Calculated properties

Q: What does optB88-vdW give for SnTa2S2Se4 (space group P3m1) (remark: doubtful: it includes the strain energy of another functional's geometry)?
A: The E<sub>form</sub> is -0.6 eV atom⁻¹.

Q: What does optB88-vdW give for Nb<sub>6</sub>Pd<sub>3</sub>Au (space group #38)?
A: The E<sub>form</sub> is -0.2 eV atom⁻¹.

Task: estimate the rVV10 result for Zr<sub>3</sub>Se<sub>2</sub>Te<sub>4</sub> (space group #164).
Answer: E<sub>form</sub> -1.0 eV atom⁻¹

Q: What does MACE-MPA-0 (machine-learned potential) give for InBiTe<sub>2</sub> (space group #15)?
A: The E<sub>form</sub> is -0.1 eV atom⁻¹.

Q: What does DFT-r2SCAN give for ordered Zn<sub>0.75</sub>Mg<sub>0.25</sub>S (space group #65)?
A: The E<sub>form</sub> is -0.9 eV atom⁻¹.

Q: What does MS2 give for InTlF<sub>6</sub> (space group #148) (remark: doubtful: it includes the strain energy of another functional's geometry)?
A: The E<sub>form</sub> is -2.1 eV atom⁻¹.

Task: estimate the DFT-PBEsol result for Al<sub>2</sub>GeO<sub>2</sub> (space group #139).
Answer: E<sub>form</sub> -1.5 eV atom⁻¹

Task: estimate the rev-vdW-DF2 result for MgIr<sub>2</sub>CoC (space group #123).
Answer: E<sub>form</sub> -0.1 eV atom⁻¹